PBEsol predicts that Hg2SnGeAs2P2 [C2] has a theoretical energy band gap of 0.00 eV.

HSE06+D3 predicts that TaMoReSe6 [Cm] has a theoretical energy band gap of 1.15 eV.

r²SCAN-L predicts that VWB4 [Pmmm] has a theoretical energy band gap of 0.00 eV.

BLYP predicts that MgLa3Y2 [P4/mmm] has a theoretical energy band gap of 0.00 eV.

sX-LDA predicts that BaSeP2O8 [C2/m] has a theoretical energy band gap of 4.02 eV.

r²SCAN+SOC gives a (110)-oriented Ta2S3 surface [P2_1/m] (film thickness 5.7 Å) (remark: doubtful: the gap is so narrow that the bands may be crossed or inverted) a theoretical energy band gap of 0.12 eV.

GAM gives BaSrSi3 [Amm2] a theoretical energy band gap of 0.00 eV.

LDA gives a (110)-oriented V2MoFe surface [Fm-3m] (film thickness 4.1 Å) a theoretical energy band gap of 0.00 eV.